DFT results

- WMo3Se3Te5 (Pm), neutral Se vacancy (next to 2 Mo and 1 W), 24-atom cell, from the pure elements: r2SCAN+rVV10 (remark: doubtful: it includes the strain energy of another functional's geometry) ΔEf 2.4 eV
- HfZr (P-6m2): r2SCAN meta-GGA electronic density of states near the Fermi level (within about 0.2 eV) 0.756 states/eV per atom, avg. Fermi velocity vF 3.715 10⁵ m/s